Crystal; Symmetry; Case; Theory; Remark; Result
Co_n cluster (n = 2) on a 4H-SiC(0001) slab with all top Si atoms singly H-terminated; -; energetically lowest form found, including reactive binding to the surface; r²SCAN+rVV10; "this method missed its lab check; it reacts with the surface, and a lower structure may well be missing"; "energy per atom to break the cluster up completely into isolated adatoms on the surface 0.37 eV; E_b/n relative to isolated gas-phase atoms (positive = bound) 2.74 eV"
D022 TaNi3; I4/mmm; r²SCAN geometry; LAK + Boltzmann transport with a constant mean free path; the same calculation in r2SCAN missed its lab check; "Hall carrier density at 295 K from the absolute value of the average Hall coefficient 5.12 ×10²² cm⁻³; carrier Hall mobility normalised to a mean free path of 1 nm at 295 K 0.898 cm²/(V s)"
oxygen vacancy in amorphous indium–gallium oxide (In:Ga atomic ratio 3:1); -; number of atoms: 180, sample index: 1; HISS + transition-state theory with r²SCAN prefactors; "a learned potential made the glass; not checked against measurements"; "effective activation energy of defect diffusion, charge state +2, 100 to 400 °C 1.41 eV; log₁₀(D₀ / cm² s⁻¹) for charge state +2, 100–400 °C -2.0"
reaction SiCl3CH3* → CH3* + SiCl3* on Ru/Si-terminated CsCl-type RuSi(110); -; -; rev-vdW-DF2; not checked against measurements; surface reaction energy ΔE, each adsorbate in its own cell -0.41 eV
gaseous TiCl3(StBu); -; name: (tert-butanethiolato)trichlorotitanium; ωB97M-V//ωB97X-D3(BJ); -; "Ti 3d character of the excess-electron orbital in the relaxed anion 77 %; Cl 3p character of the excess-electron orbital in the relaxed anion 12 %; fraction of the relaxed anion's excess-electron orbital outside the occupied free-atom shells 8 %; root-mean-square radius of the excess electron's orbital at the optimized anion geometry 1.4 Å"
SiH(SiH3)2-H + H3PO4 (Si-H cleavage in water, Si cluster model); -; reactants plus 3 explicit H2O, etchant conc. 1 M, direct non-adduct route; ωB97M-V/C-PCM//B3LYP-D4; "this method missed its lab check; the change with temperature is unreliable"; "log10 k (Eyring, per bond, k in s⁻¹, 80 °C, 1 M etchant) -7.0; log10 k (Eyring, per bond, k in s⁻¹, 160 °C, 1 M etchant) -5.0"
gaseous TeCl(NMe2); -; name: chloro(dimethylamido)tellurium; ωB97X-D3(BJ); -; "Te–Cl distance 2.359 Å; Te–N distance 1.960 Å; chlorine–tellurium–nitrogen angle 100 °"
rhodium(III) oxide(II); -; -; RPBE//rev-vdW-DF2; not checked against measurements; enthalpy of formation at 298 K from solid Rh and O2 gas at 1 bar (harmonic approximation) -0.475 eV per atom
Cl-covered Si0.5Ge0.5(100) surface (2×1, 1 Cl on each dimer atom); -; etch step (*Ge)2(*GeCl)SiCl → the surface without it + SiCl2(g) (SiCl2 leaving, with its neighbour's Cl), at the Si that starts bonded to Cl at 2.04, Ge at 2.38, Ge at 2.39 and Ge at 2.46 Å, whose 2.39 Å bond breaks, whose 2.38 Å bond breaks, whose 2.46 Å bond breaks, 1.22 nm² cell; HSE06-D3(BJ)//r²SCAN+rVV10; "its k-points omit Γ, so the gap may be too wide; one random arrangement of the alloy"; "theoretical HOMO–LUMO gap of the thin slab before the step, including surface states 1.89 eV; pre-reaction highest occupied energy level of the slab with respect to vacuum -6.59 eV; energy of the lowest unoccupied state of the initial slab, referenced to vacuum -4.70 eV"
gadolinium-doped wurtzite Ga0.75Sc0.25N (4.17% of cation sites); -; σ = 0, Ga34Sc12Gd2N48 SQS (one configuration), homogeneous P reversal, wurtzite → h-BN-like → inverted wurtzite; HSE06 on r²SCAN+rVV10 geometries; 4f levels left out; theoretical VBM–CBM gap (at the transition state) 2.59 eV
electron-induced heterolytic cleavage RhCl(CO)2 → Rh(CO)2⁺ + Cl⁻ in the gas phase; -; -; B2GP-PLYP-D3(BJ)//ωB97X-D3(BJ); "not checked against measurements; a ground state's spin is unsure"; 0 K thermochemical threshold energy 8.11 eV
amorphous SiO2 structure of typical density obtained via bond-switching moves; -; one He atom; transition-state theory on r²SCAN+rVV10; "this method missed its lab check on average over such films; the glass is a bond-switching model; uncertain by an order of magnitude or more; this model of silica is too open, and so too permeable"; "lg P at 25 °C (permeability P in mol/(m·s·Pa), dilute permeant, median over 5 cells) -14.9; lg P at 200 °C (permeability P in mol/(m·s·Pa), dilute permeant, median over 5 cells) -14.2; lg P at 400 °C (permeability P in mol/(m·s·Pa), dilute permeant, median over 5 cells) -13.8; lg P at 900 °C (permeability P in mol/(m·s·Pa), dilute permeant, median over 5 cells) -13.4"
zirconium (Zr); P63/mmc; Ta diffusion via vacancies, on the Zr sublattice, in a pair with one Zr vacancy; optB86b-vdW on r²SCAN geometries; not checked against measurements; "migration barrier within the (001) plane 0.83 eV; upper bound on the migration barrier for three-dimensional diffusion 1.05 eV; highest saddle-point energy for solute jumps, relative to the most stable solute–vacancy pair 0.83 eV; solute–vacancy binding energy (positive = attractive) 0.06 eV"
an adlayer of OH on Si-terminated hexagonal MoSi2(10-11); -; 1.07 nm² cell; r²SCAN+rVV10//rev-vdW-DF2; "not checked against measurements; lies above a mixture of thinner and denser layers in rev-vdW-DF2"; mean reaction energy per adsorbate for forming the adlayer from H2O(g) and H2(g), at 5.6 nm⁻² -1.21 eV
gaseous HfCp2(OMe); -; name: bis(cyclopentadienyl)(methoxo)hafnium; ωB97M-V//ωB97X-D3(BJ); not checked against measurements; "vertical ionization energy 5.46 eV; adiabatic ionization potential 5.39 eV"
pristine copper (111) substrate; -; "I atom (bonded to 3 Cu of the surface; one of 4 alike) of reacted GeI4 (split into GeI (on Cu) and 3 × I (on Cu)), adsorbed at an areal density of 1.14/nm²"; PBEsol ΔSCF on r²SCAN+rVV10 geometries; "not checked against measurements; other products may be lower"; ΔBE(I 3d5/2) vs. I bonded to Ge in GeI4(g) (adsorbate-free surface work function Φ added) -2.11 eV